At the r2SCAN, harmonic level, Ni4Ga3Ge in R3 shows a softest optical mode frequency at the Γ point (r2SCAN, negative for an unstable mode) of 121 cm-1, a r2SCAN frequency of the highest-lying Γ phonon before the LO-TO correction of 285 cm-1, a softest cell-doubling zone-boundary phonon in r2SCAN (imaginary frequencies given as negative) of 86 cm-1, a max. imag. phonon freq. (r2SCAN, listed as negative, 0 if none) of 0 cm-1, a highest frequency in the r²SCAN phonon dispersion of 289 cm-1 and an average phonon frequency (r2SCAN) of 178 cm-1.